DFT results

Au7 Rh1 Ti4 (space group C2/m); r2SCAN; mean distance from Rh to its 12 nearest neighbours 2.854 Å; mean distance from Au to its 12 nearest neighbours 2.876 Å
Co1 La2 Ni1 Rh2 (space group C2/m); PBEsol; mean distance from Rh to its 12 nearest neighbours 2.839 Å; mean distance from Co to its 12 nearest neighbours 2.838 Å
Nb6Cu5Rh (space group C2/m); r2SCAN; mean distance from Rh to its 12 nearest neighbours 2.751 Å; mean distance from Cu to its 12 nearest neighbours 2.762 Å
Au4 Pt2 Rh3 (space group Fmm2); r2SCAN; mean distance from Rh to its 12 nearest neighbours 2.806 Å